Computed values

crystal & system & functional & shortest Rh-Al distance (adsorbate Rh, surface Al) [Å] & minimum Rh-Rh bond length between adsorbate and surface [Å] \\
\hline
atomic Rh adsorbed on Al/Rh-terminated RhAl(110) precovered with 3.0 I per nm² & 1.01 nm² cell & rev-vdW-DF2 & 2.37 & 2.88 \\